Task: estimate the HSEsol result for K2Li2TiS4 (space group P42/mcm).
Answer: formation energy -1.5 eV/atom

Task: estimate the r2SCAN+D4 result for Sb2OS2 (antimony oxysulfide) (space group No. 62).
Answer: formation energy -0.6 eV/atom

Task: estimate the r2SCAN+U result for CuVF7 (space group P21/m).
Answer: formation energy -2.5 eV/atom

Q: What does r2SCAN+U give for NiU3O10 (space group No. 2)?
A: The formation energy is -2.9 eV/atom.

Task: estimate the r2SCANh result for tetragonal double perovskite Sr2CdWO6.
Answer: formation energy -2.6 eV/atom

Task: estimate the r2SCAN result for Mg3Ni4Bi3 (space group No. 156).
Answer: formation energy -0.1 eV/atom

Q: What does r2SCAN give for Mn3B4 (space group No. 71)?
A: The formation energy is -0.4 eV/atom.
As measured, it has a formation enthalpy of -236.4 kJ/mol (orthorhombic, 298 K).

Task: estimate the r2SCAN result for SrSO4 (strontium sulfate) (space group No. 14).
Answer: formation energy -2.4 eV/atom
In the lab, SrSO4 (Pnma) shows a formation enthalpy of -1459 kJ/mol, or -2.52 eV/atom.

Q: What does HSE06 give for AgBiTeSe (space group No. 160)?
A: The formation energy is -0.2 eV/atom.

Q: What does PBE give for Ta5W3PdSe (space group No. 129)?
A: The formation energy is -0.2 eV/atom.

Q: What does r2SCAN give for LuHf4Ga4As (space group No. 59)?
A: The formation energy is -0.8 eV/atom.

Q: What does r2SCAN give for Ca2MgAg (space group No. 225)?
A: The formation energy is -0.1 eV/atom.

Task: estimate the r2SCAN result for NaLiMg2N2 (space group P4/nmm).
Answer: formation energy -0.5 eV/atom

Q: What does r2SCAN+U give for CaMn4O8 (space group Pmmn)?
A: The formation energy is -2.1 eV/atom.

Q: What does r2SCAN+rVV10 give for Cs3LuBr6 (space group P21/c)?
A: The formation energy is -2.1 eV/atom.

Q: What does r2SCAN give for RbPaF6 (space group Cmme)?
A: The formation energy is -3.9 eV/atom.

Q: What does r2SCAN give for HfZr5Pt3 (space group Fmmm)?
A: The formation energy is -0.8 eV/atom.

Task: estimate the r2SCAN result for Sr2CoTaO6 (space group No. 225).
Answer: formation energy -2.8 eV/atom

Q: What does PBE give for YbTe (space group Fm-3m)?
A: The formation energy is -1.5 eV/atom.

Q: What does r2SCAN+rVV10 give for Na2In2GeS6 (space group No. 43)?
A: The formation energy is -0.9 eV/atom.

Q: What does r2SCAN give for Sm7Tl6Si2 (space group No. 65)?
A: The formation energy is -0.6 eV/atom.

Task: estimate the r2SCAN result for ZnW2O6 (space group P42/mnm).
Answer: formation energy -2.1 eV/atom

Q: What does r2SCAN give for Mn3BiSb2 (space group No. 194)?
A: The formation energy is -0.2 eV/atom.

Q: What does r2SCAN+U give for Fe2CrF7 (space group No. 12)?
A: The formation energy is -2.6 eV/atom.

Q: What does r2SCAN+U give for Sr3CoO5 (space group No. 215)?
A: The formation energy is -2.3 eV/atom.

Q: What does r2SCAN give for Rb2NpO4 (space group I4/mmm)?
A: The formation energy is -2.7 eV/atom.

Task: estimate the r2SCAN result for Ti3Pb (space group No. 194) (no spin).
Answer: formation energy -0.1 eV/atom

Q: What does r2SCAN give for NiPCl7 (space group P63)?
A: The formation energy is -0.8 eV/atom.

Q: What does r2SCAN give for KCdSbTe2S (space group No. 36)?
A: The formation energy is -0.6 eV/atom.

Q: What does PBE give for B4O5S (space group No. 5)?
A: The formation energy is -2.0 eV/atom.

Task: estimate the r2SCAN result for ScIn9 (space group No. 12).
Answer: formation energy -0.1 eV/atom

Task: estimate the PBE result for MnMoO4 (manganese molybdate) (space group No. 63).
Answer: formation energy -1.8 eV/atom
In experiments on MnMoO4 (C2/m), the formation enthalpy is -284.8 kcal/mol (298 K, solution calorimetry).